According to transition-state theory on r2SCAN+rVV10, the reaction RuCp2 → Ru(C5H5)* + C5H5* (opening one of the surface's Si-O bonds; RuCp2 = bis(cyclopentadienyl)ruthenium) on a-SiO2 (F coverage: 4.1 nm⁻²) (surface cell area 1.45 nm², p = 10 Pa) (remark: this method missed its lab check on sticking probabilities; one patch of a glass that a learned potential made; the product can fall back, so it assumes a further step that takes 1 s; the slab has a lower form) has a log10 of the net rate per site in s⁻¹ at 150 °C, for this reaction in the absence of competing ones of -44.6, a log10 of the net rate per site in s⁻¹ at 250 °C, for this reaction in the absence of competing ones of -38.4, a log10 of the net rate per site in s⁻¹ at 350 °C, for this reaction in the absence of competing ones of -34.1 and a log10 of the net rate per site in s⁻¹ at 450 °C, for this reaction in the absence of competing ones of -31.0.